Computed values

r2SCAN run on Nb5Cr4Al [P4/mmm] finished: resistivity times mean free path along worst axis = 54.3 ×10⁻¹⁶ Ω m²
r2SCAN run on La2RhPd3Sn2 [P3m1] finished: width of hyperbolic range = 0.00 eV, mean interband ε2 from 800 to 2500 nm = 19
r2SCAN run on CrCo2ZnN [P4/mmm] finished: states at the Fermi level per eV per atom of its element (Cr 3d) = 0.94, states at the Fermi level per eV per atom of its element (Co 3d) = 0.55, states at the Fermi level per eV per atom of its element (Zn 3d) = 0.006, states at the Fermi level per eV per atom of its element (N 2p) = 0.096
r2SCAN run on CrPt6Sn [P4/mmm] finished: magnetisation = 0.30 T, spin polarisation at Fermi level = 48 %